Calculations on the splitting of adsorbed MoI into molybdenum and iodine adatoms on the (110) face of molybdenum already covered with 14.3 silicon atoms per square nanometer (1.12 nm² cell) with rev-vdW-DF2 (remark: this method missed its lab check on clean surfaces' barriers; the surface itself rearranges; an adsorbed state may be short-lived; the layer rearranges into a higher form than its reference, and a lower one may exist; the top lies below the separated reactants or products) yield an energy barrier for the surface reaction from the adsorbed initial state of 0.18 eV.